Relaxed structures from a DFT study of these cases:
- RuO4 adsorbed on hydroxylated rutile SnO2(110), with 4.7 terminal OH and 4.7 bridging OH per nm²
- the reaction O-H* + RuO4 → O-RuO3(OH)* on hydroxylated rutile SnO2(110), with 4.7 terminal OH and 4.7 bridging OH per nm²

They can include metastable forms and reference structures, such as a clean host or a free molecule. Learned potentials proposed many of the starting structures, and made any amorphous part.

A slab (H24O112RuSn48), relaxed in r2SCAN+rVV10 with the first 90 atoms held:
185
Lattice="11.7086 0 0 4.0184 10.9974 0 0 0 32.5" pbc="T T F"
H 0.828 0.143 6.003
H 3.453 1.976 6.006
H 6.062 3.806 6
H 8.692 5.643 6.003
H 11.317 7.475 6.007
H 13.927 9.304 6.001
O 2.922 1.295 6.444
O 5.537 3.125 6.444
O 8.164 4.962 6.444
O 10.786 6.794 6.445
O 13.402 8.622 6.445
O 4.319 10.459 6.444
H 6.565 1.755 6.693
H 9.187 3.588 6.692
H 11.807 5.422 6.694
H 2.718 7.256 6.695
H 5.341 9.089 6.694
H 7.963 10.921 6.693
O 7.095 1.01 7.107
O 9.716 2.843 7.107
O 12.337 4.676 7.109
O 3.249 6.51 7.108
O 5.871 8.343 7.108
O 8.492 10.176 7.108
O 9.669 0.12 8.24
O 12.29 1.953 8.241
O 3.202 3.786 8.242
O 5.824 5.618 8.24
O 8.445 7.452 8.241
O 11.066 9.284 8.242
Sn 2.659 1.777 8.392
Sn 5.279 3.61 8.392
Sn 7.901 5.443 8.391
Sn 10.522 7.275 8.392
Sn 13.143 9.109 8.392
Sn 4.056 10.942 8.392
Sn 8.5 1.793 8.464
Sn 11.122 3.626 8.466
Sn 2.034 5.459 8.466
Sn 4.655 7.292 8.465
Sn 7.277 9.125 8.466
Sn 9.898 10.958 8.466
O 4.719 1.633 8.638
O 7.339 3.466 8.635
O 9.961 5.299 8.638
O 12.582 7.132 8.638
O 3.494 8.965 8.635
O 6.116 10.798 8.637
O 7.262 0.776 9.745
O 9.883 2.609 9.745
O 12.504 4.442 9.746
O 3.417 6.274 9.746
O 6.038 8.107 9.745
O 8.659 9.94 9.746
O 11.658 0.071 10.449
O 5.192 3.738 10.449
O 7.813 5.57 10.449
O 2.571 1.904 10.45
O 10.434 7.403 10.45
O 13.056 9.236 10.45
Sn 1.314 0.911 11.747
O 5.114 1.058 11.712
Sn 3.936 2.744 11.747
O 7.735 2.891 11.712
Sn 6.556 4.577 11.747
O 10.356 4.724 11.713
Sn 9.178 6.41 11.747
O 12.977 6.557 11.713
Sn 11.799 8.243 11.747
O 3.89 8.39 11.713
Sn 14.42 10.076 11.748
O 6.511 10.223 11.714
Sn 7.173 0.904 11.802
Sn 9.794 2.737 11.802
Sn 12.415 4.57 11.802
Sn 3.328 6.403 11.802
Sn 5.949 8.236 11.802
Sn 8.57 10.069 11.802
O 9.226 0.759 11.857
O 11.847 2.592 11.857
O 2.76 4.425 11.858
O 5.381 6.258 11.858
O 8.002 8.091 11.858
O 10.623 9.924 11.857
O 2.657 1.782 13.054
O 5.278 3.615 13.054
O 7.899 5.448 13.054
O 10.52 7.28 13.054
O 13.141 9.114 13.054
O 4.054 10.947 13.054
O 7.123 0.977 13.847
O 9.744 2.809 13.847
O 12.366 4.641 13.848
O 3.278 6.474 13.848
O 5.899 8.308 13.848
O 8.519 10.141 13.847
O 9.642 0.165 15.043
O 12.263 1.998 15.042
O 3.176 3.83 15.045
O 5.796 5.663 15.043
O 8.418 7.497 15.042
O 11.039 9.329 15.042
Sn 11.695 0.02 15.102
Sn 2.607 1.852 15.1
Sn 5.229 3.686 15.1
Sn 7.85 5.519 15.1
Sn 10.471 7.351 15.1
Sn 13.092 9.184 15.101
Sn 5.844 0.013 15.153
O 4.666 1.699 15.191
Sn 8.467 1.846 15.153
O 7.288 3.532 15.189
Sn 11.087 3.679 15.155
O 9.909 5.364 15.188
Sn 13.708 5.512 15.155
O 12.53 7.197 15.189
Sn 4.621 7.345 15.155
O 3.442 9.031 15.19
Sn 7.242 9.177 15.155
O 6.063 10.863 15.189
O 7.211 0.849 16.448
O 9.833 2.681 16.452
O 12.453 4.516 16.453
O 3.366 6.349 16.452
O 5.987 8.182 16.452
O 8.608 10.015 16.451
O 11.607 0.149 17.158
O 2.516 1.977 17.157
O 5.141 3.812 17.157
O 7.761 5.647 17.155
O 10.383 7.478 17.155
O 13.004 9.311 17.157
O 5.063 1.12 18.261
O 7.683 2.953 18.258
O 10.304 4.785 18.257
O 12.928 6.62 18.264
O 3.84 8.453 18.261
O 6.46 10.285 18.266
Sn 1.281 0.96 18.443
Sn 3.901 2.791 18.431
Sn 6.525 4.628 18.435
Sn 9.145 6.459 18.436
Sn 11.765 8.292 18.438
Sn 14.388 10.125 18.437
Sn 7.124 0.974 18.503
Sn 9.743 2.811 18.51
Sn 12.364 4.644 18.51
Sn 3.278 6.477 18.509
Sn 5.899 8.308 18.51
Sn 8.52 10.14 18.508
O 9.2 0.801 18.662
O 11.822 2.635 18.669
O 2.734 4.467 18.655
O 5.355 6.298 18.664
O 7.975 8.133 18.659
O 10.598 9.967 18.659
O 2.693 1.743 19.799
O 5.316 3.558 19.795
O 7.928 5.409 19.792
O 10.548 7.243 19.792
O 13.172 9.075 19.794
O 4.085 10.904 19.797
H 3.229 0.999 20.211
H 5.867 2.794 20.173
H 8.457 4.664 20.21
H 11.079 6.49 20.202
H 13.703 8.329 20.209
H 4.616 10.156 20.208
O 6.861 1.482 20.447
O 12.08 5.148 20.449
O 9.476 3.293 20.457
O 3.027 6.969 20.456
O 5.637 8.792 20.458
O 8.267 10.626 20.453
H 6.307 0.83 20.902
H 8.941 2.615 20.894
H 11.582 4.458 20.909
H 2.526 6.273 20.907
H 5.115 8.108 20.9
H 7.749 9.946 20.905
O 2.945 4.303 21.752
O 4.632 2.201 22.328
O 5.556 4.806 22.504
Ru 4.23 3.792 22.715
O 3.751 3.853 24.326

A slab (H24O108Sn48), relaxed in r2SCAN+rVV10 with the first 90 atoms held:
180
Lattice="11.7086 0 0 4.0184 10.9974 0 0 0 32.5" pbc="T T F"
H 0.828 0.143 6.003
H 3.453 1.976 6.006
H 6.062 3.806 6
H 8.692 5.643 6.003
H 11.317 7.475 6.007
H 13.927 9.304 6.001
O 2.922 1.295 6.444
O 5.537 3.125 6.444
O 8.164 4.962 6.444
O 10.786 6.794 6.445
O 13.402 8.622 6.445
O 4.319 10.459 6.444
H 6.565 1.755 6.693
H 9.187 3.588 6.692
H 11.807 5.422 6.694
H 2.718 7.256 6.695
H 5.341 9.089 6.694
H 7.963 10.921 6.693
O 7.095 1.01 7.107
O 9.716 2.843 7.107
O 12.337 4.676 7.109
O 3.249 6.51 7.108
O 5.871 8.343 7.108
O 8.492 10.176 7.108
O 9.669 0.12 8.24
O 12.29 1.953 8.241
O 3.202 3.786 8.242
O 5.824 5.618 8.24
O 8.445 7.452 8.241
O 11.066 9.284 8.242
Sn 2.659 1.777 8.392
Sn 5.279 3.61 8.392
Sn 7.901 5.443 8.391
Sn 10.522 7.275 8.392
Sn 13.143 9.109 8.392
Sn 4.056 10.942 8.392
Sn 8.5 1.793 8.464
Sn 11.122 3.626 8.466
Sn 2.034 5.459 8.466
Sn 4.655 7.292 8.465
Sn 7.277 9.125 8.466
Sn 9.898 10.958 8.466
O 4.719 1.633 8.638
O 7.339 3.466 8.635
O 9.961 5.299 8.638
O 12.582 7.132 8.638
O 3.494 8.965 8.635
O 6.116 10.798 8.637
O 7.262 0.776 9.745
O 9.883 2.609 9.745
O 12.504 4.442 9.746
O 3.417 6.274 9.746
O 6.038 8.107 9.745
O 8.659 9.94 9.746
O 11.658 0.071 10.449
O 5.192 3.738 10.449
O 7.813 5.57 10.449
O 2.571 1.904 10.45
O 10.434 7.403 10.45
O 13.056 9.236 10.45
Sn 1.314 0.911 11.747
O 5.114 1.058 11.712
Sn 3.936 2.744 11.747
O 7.735 2.891 11.712
Sn 6.556 4.577 11.747
O 10.356 4.724 11.713
Sn 9.178 6.41 11.747
O 12.977 6.557 11.713
Sn 11.799 8.243 11.747
O 3.89 8.39 11.713
Sn 14.42 10.076 11.748
O 6.511 10.223 11.714
Sn 7.173 0.904 11.802
Sn 9.794 2.737 11.802
Sn 12.415 4.57 11.802
Sn 3.328 6.403 11.802
Sn 5.949 8.236 11.802
Sn 8.57 10.069 11.802
O 9.226 0.759 11.857
O 11.847 2.592 11.857
O 2.76 4.425 11.858
O 5.381 6.258 11.858
O 8.002 8.091 11.858
O 10.623 9.924 11.857
O 2.657 1.782 13.054
O 5.278 3.615 13.054
O 7.899 5.448 13.054
O 10.52 7.28 13.054
O 13.141 9.114 13.054
O 4.054 10.947 13.054
O 7.124 0.978 13.846
O 9.743 2.809 13.847
O 12.368 4.642 13.847
O 3.28 6.474 13.85
O 8.517 10.139 13.847
O 5.899 8.306 13.85
O 9.64 0.165 15.042
O 12.263 1.995 15.045
O 3.177 3.831 15.046
O 5.797 5.662 15.047
O 8.417 7.497 15.046
O 11.041 9.33 15.039
Sn 5.846 0.012 15.144
Sn 11.695 0.017 15.1
Sn 2.607 1.854 15.101
Sn 5.229 3.685 15.1
Sn 11.088 3.679 15.149
Sn 7.85 5.517 15.098
Sn 10.471 7.353 15.099
Sn 13.093 9.184 15.101
O 4.666 1.697 15.194
Sn 8.466 1.845 15.156
O 7.288 3.529 15.186
O 9.91 5.366 15.19
Sn 13.71 5.514 15.159
O 12.529 7.198 15.188
Sn 4.621 7.343 15.161
O 3.442 9.029 15.19
Sn 7.239 9.177 15.159
O 6.065 10.864 15.188
O 9.832 2.684 16.449
O 12.455 4.507 16.444
O 8.622 10.013 16.446
O 7.204 0.847 16.453
O 3.365 6.353 16.46
O 5.98 8.189 16.46
O 11.605 0.135 17.155
O 2.521 1.981 17.161
O 5.145 3.805 17.158
O 7.763 5.639 17.151
O 10.38 7.491 17.155
O 13.004 9.315 17.159
O 12.915 6.611 18.229
O 6.486 10.308 18.231
O 5.065 1.117 18.306
O 7.68 2.956 18.257
O 10.308 4.786 18.256
O 3.843 8.45 18.296
Sn 1.277 0.954 18.43
Sn 3.903 2.795 18.434
Sn 6.521 4.634 18.437
Sn 9.146 6.456 18.426
Sn 11.772 8.287 18.435
Sn 7.128 0.98 18.506
Sn 9.743 2.81 18.505
Sn 12.366 4.638 18.498
Sn 3.274 6.475 18.527
Sn 5.896 8.313 18.524
Sn 8.522 10.13 18.496
Sn 14.388 10.121 18.451
O 7.977 8.122 18.638
O 9.202 0.8 18.652
O 11.82 2.632 18.656
O 2.732 4.46 18.654
O 5.351 6.302 18.657
O 10.598 9.968 18.707
O 2.671 1.761 19.803
O 5.302 3.584 19.796
O 7.935 5.409 19.789
O 10.546 7.244 19.795
O 13.17 9.061 19.797
O 4.093 10.902 19.791
H 5.832 2.856 20.224
H 8.467 4.66 20.198
H 11.075 6.496 20.204
H 13.699 8.294 20.203
H 4.63 10.137 20.194
H 3.164 1.056 20.282
O 12.105 5.128 20.447
O 5.617 8.835 20.445
O 6.953 1.513 20.46
O 9.479 3.292 20.452
O 2.89 6.921 20.45
O 8.135 10.44 20.468
H 2.302 6.246 20.823
H 6.449 9.227 20.757
H 8.912 2.623 20.865
H 11.591 4.443 20.898
H 6.613 0.802 21.012
H 8.789 10.056 21.06

A slab (H24O112RuSn48), relaxed in r2SCAN+rVV10 with the first 90 atoms held:
185
Lattice="11.7086 0 0 4.0184 10.9974 0 0 0 32.5" pbc="T T F"
H 0.828 0.143 6.003
H 3.453 1.976 6.006
H 6.062 3.806 6
H 8.692 5.643 6.003
H 11.317 7.475 6.007
H 13.927 9.304 6.001
O 2.922 1.295 6.444
O 5.537 3.125 6.444
O 8.164 4.962 6.444
O 10.786 6.794 6.445
O 13.402 8.622 6.445
O 4.319 10.459 6.444
H 6.565 1.755 6.693
H 9.187 3.588 6.692
H 11.807 5.422 6.694
H 2.718 7.256 6.695
H 5.341 9.089 6.694
H 7.963 10.921 6.693
O 7.095 1.01 7.107
O 9.716 2.843 7.107
O 12.337 4.676 7.109
O 3.249 6.51 7.108
O 5.871 8.343 7.108
O 8.492 10.176 7.108
O 9.669 0.12 8.24
O 12.29 1.953 8.241
O 3.202 3.786 8.242
O 5.824 5.618 8.24
O 8.445 7.452 8.241
O 11.066 9.284 8.242
Sn 2.659 1.777 8.392
Sn 5.279 3.61 8.392
Sn 7.901 5.443 8.391
Sn 10.522 7.275 8.392
Sn 13.143 9.109 8.392
Sn 4.056 10.942 8.392
Sn 8.5 1.793 8.464
Sn 11.122 3.626 8.466
Sn 2.034 5.459 8.466
Sn 4.655 7.292 8.465
Sn 7.277 9.125 8.466
Sn 9.898 10.958 8.466
O 4.719 1.633 8.638
O 7.339 3.466 8.635
O 9.961 5.299 8.638
O 12.582 7.132 8.638
O 3.494 8.965 8.635
O 6.116 10.798 8.637
O 7.262 0.776 9.745
O 9.883 2.609 9.745
O 12.504 4.442 9.746
O 3.417 6.274 9.746
O 6.038 8.107 9.745
O 8.659 9.94 9.746
O 11.658 0.071 10.449
O 5.192 3.738 10.449
O 7.813 5.57 10.449
O 2.571 1.904 10.45
O 10.434 7.403 10.45
O 13.056 9.236 10.45
Sn 1.314 0.911 11.747
O 5.114 1.058 11.712
Sn 3.936 2.744 11.747
O 7.735 2.891 11.712
Sn 6.556 4.577 11.747
O 10.356 4.724 11.713
Sn 9.178 6.41 11.747
O 12.977 6.557 11.713
Sn 11.799 8.243 11.747
O 3.89 8.39 11.713
Sn 14.42 10.076 11.748
O 6.511 10.223 11.714
Sn 7.173 0.904 11.802
Sn 9.794 2.737 11.802
Sn 12.415 4.57 11.802
Sn 3.328 6.403 11.802
Sn 5.949 8.236 11.802
Sn 8.57 10.069 11.802
O 9.226 0.759 11.857
O 11.847 2.592 11.857
O 2.76 4.425 11.858
O 5.381 6.258 11.858
O 8.002 8.091 11.858
O 10.623 9.924 11.857
O 2.657 1.782 13.054
O 5.278 3.615 13.054
O 7.899 5.448 13.054
O 10.52 7.28 13.054
O 13.141 9.114 13.054
O 4.054 10.947 13.054
O 7.124 0.977 13.847
O 9.744 2.807 13.847
O 12.368 4.641 13.848
O 3.279 6.473 13.85
O 5.898 8.306 13.848
O 8.519 10.141 13.846
O 9.641 0.164 15.044
O 12.263 1.995 15.048
O 3.177 3.831 15.049
O 5.797 5.663 15.046
O 8.416 7.496 15.045
O 11.041 9.33 15.043
Sn 5.846 0.013 15.149
Sn 11.694 0.018 15.1
Sn 2.607 1.854 15.1
Sn 5.23 3.685 15.101
Sn 7.85 5.517 15.1
Sn 10.47 7.352 15.099
Sn 13.094 9.183 15.099
O 4.666 1.698 15.193
Sn 8.466 1.845 15.155
O 7.288 3.53 15.185
Sn 11.088 3.678 15.151
O 9.909 5.364 15.189
Sn 13.71 5.514 15.161
O 12.529 7.197 15.186
Sn 4.62 7.343 15.157
O 3.443 9.029 15.188
Sn 7.241 9.178 15.153
O 6.065 10.865 15.19
O 12.454 4.508 16.448
O 8.615 10.012 16.445
O 7.204 0.854 16.453
O 9.832 2.683 16.45
O 3.364 6.358 16.461
O 5.98 8.192 16.453
O 11.605 0.133 17.157
O 2.519 1.982 17.162
O 5.148 3.806 17.157
O 7.764 5.638 17.155
O 10.382 7.48 17.153
O 13.013 9.306 17.154
O 12.92 6.609 18.236
O 6.483 10.304 18.249
O 5.053 1.111 18.292
O 7.682 2.954 18.265
O 10.31 4.782 18.26
O 3.849 8.455 18.309
Sn 1.277 0.954 18.428
Sn 3.906 2.794 18.433
Sn 6.522 4.632 18.444
Sn 9.149 6.453 18.431
Sn 11.774 8.285 18.431
Sn 14.381 10.122 18.449
Sn 7.122 0.978 18.51
Sn 9.743 2.808 18.507
Sn 12.368 4.637 18.503
Sn 3.276 6.475 18.528
Sn 5.899 8.311 18.51
Sn 8.532 10.126 18.497
O 5.354 6.306 18.641
O 7.977 8.121 18.641
O 9.197 0.801 18.659
O 11.82 2.629 18.657
O 2.736 4.461 18.656
O 10.607 9.964 18.659
O 2.665 1.763 19.804
O 5.305 3.573 19.792
O 7.945 5.401 19.792
O 10.548 7.247 19.791
O 13.168 9.064 19.793
O 4.079 10.914 19.796
H 5.841 2.836 20.211
H 8.477 4.648 20.198
H 11.076 6.504 20.211
H 13.697 8.303 20.206
H 4.591 10.16 20.216
H 3.147 1.07 20.305
O 6.878 1.471 20.459
O 9.485 3.296 20.455
O 12.111 5.127 20.451
O 2.911 6.938 20.454
O 5.672 8.824 20.459
O 8.262 10.473 20.477
H 6.468 9.337 20.68
H 2.346 6.257 20.85
H 6.352 0.795 20.908
H 8.956 2.619 20.901
H 11.594 4.445 20.904
H 8.551 9.742 21.039
O 5.636 6.068 21.561
O 7.798 7.791 21.982
Ru 6.404 7.093 22.648
O 5.35 8.261 23.242
O 6.895 6.149 23.952
